Computed values

- hydroxylated α-Al2O3(0001), with 15.3 bridging OH per nm², recoil ejection of OH from the surface, 8.56 eV of recoil energy imparted along the outward normal to the entire OH moiety, attached via 2 O–Al bonds with its O lying 0.86 Å beneath the topmost atom, 1.37 nm² simulation cell, 0 K, single run: r²SCAN molecular dynamics (remark: the fragment may still share charge with the slab where its flight was stopped) peak force opposing OH ejection 2.86 eV/Å, Δz of OH at F_max 0.63 angstrom, angle between the OH velocity and the surface normal at the moment of escape 13 degrees, translational kinetic energy of OH parallel to the surface at the moment of escape 0.11 eV, E_kin (rot. + vib.) of the outgoing OH as it escapes the surface 0.05 eV, substrate kinetic energy as OH escapes from the surface 0.84 eV